Q: What does r2SCAN meta-GGA give for Hf2Cu2Al in P4/mbm, no. 127?
A: The absolute value of the nuclear quadrupole coupling constant of copper is 11.1 MHz, the highest Cu NQR frequency is 5.64 MHz, the electric field gradient (EFG) V_zz at aluminum nuclei is 1.85 ×10²¹ V/m², the quadrupole asymmetry parameter for aluminum is 0.00, the absolute value of the nuclear quadrupole coupling constant of aluminum is 6.57 MHz and the highest Al NQR frequency is 1.97 MHz.

Task: estimate the r2SCAN meta-GGA result for VFe4AlSi2 in R-3m, no. 166.
Answer: theoretical band gap 0.7 eV

Q: What does r²SCAN+rVV10 give for KAgPb2I6 in R3?
A: The nearest-neighbour Ag–I distance is 3.04 Å, the nearest-neighbour Pb–I distance is 3.16 Å and the nearest-neighbour K–I distance is 3.36 Å.

Task: estimate the r2SCAN meta-GGA result for Y6Si2PSe3 in C2/m.
Answer: stiffness coefficient c46 -7.6 GPa